First-principles data

amorphous In-Ga-O with In:Ga = 1:1, In atom (bonded to 6 O at 2.05 to 2.59 Å), non-defective cell, melt-quench realization 5 by DFT (r2SCAN) (remark: such values missed their lab check, which had only other elements; a learned potential made the glass; the sign means little, as η is near 1) -> C_Q(¹¹⁵In) 67 MHz, η (EFG) 0.99